RhCo6Ni (space group P4/mmm); r²SCAN; density of states within about 0.4 eV of the Fermi level: 0.845 states/eV per atom; spin polarisation near the Fermi level: -66.00 %; largest spin moment on one atom: 1.996 μB
Sb3AsS6, Te substituting for S (site 4 of 6) in a sheet, 1 in 18; LDA (remark: doubtful: it includes the strain energy of another functional's geometry); substitution energy: 0.86 eV
Cr3MnGa2 (space group P4mm), neutral chromium on the manganese site (Cr_Mn), 24-atom supercell; rMS-RPBEl; density of states within about 0.4 eV of the Fermi level: 0.725 states/eV per atom
In2GaBSb4 (space group Pmm2), Pb substituting for In, 1 in 8; HSE (remark: doubtful: it includes the strain energy of another functional's geometry); substitution energy: 1.26 eV